Simulation summary

compound  symmetry  theory  remark  polycrystalline transverse sound velocity [km/s]  Debye temperature derived from elastic moduli [K]  measured
HgZn2SSe2  Cm  DFT (PBEsol)  -  1.972  231.1  -
Mn3Sn2Al intermetallic  Cmmm  DFT (PBEsol)  not the ground state  2.471  333.0  -
ordered Hf0.5Ti0.5SiS4  I-4m2  DFT (PBEsol)  -  3.475  427.4  -
zinc indium gallium telluride (ZnInGaTe4)  I-4  DFT (PBEsol)  -  1.793  188.8  -
HgZn4Te3S2  P1  PET-OMAD-S (machine-learned potential)  -  1.986  225.7  -
ordered Ba0.5Sr0.5Ru2P2  Cmmm  MACE-MPA-0 (machine-learned potential)  -  2.685  332.0  -
CdZn5SSe5  Cm  DFT (PBEsol)  -  2.203  259.6  -
FeAlH6  R-3  DFT (PBEsol)  -  3.114  552.0  -
cesium potassium tin oxide (CsKSn2O3)  C2  hybrid DFT (HSE06)  -  1.710  194.4  -
Cd4Te3Se  P-43m  PET-OMAD-S (machine-learned potential)  -  1.508  158.1  -
B20 FeSi  -  DFT (r2SCAN)  -  5.065  757.7  Debye temperature = 494 K (ε, powder, 300 to 850 K, from temperature dependence of Mössbauer absorption area, Mössbauer f-factor)
cobalt palladium boride (CoPdB2)  Amm2  hybrid DFT (HSE06)  -  3.307  532.9  -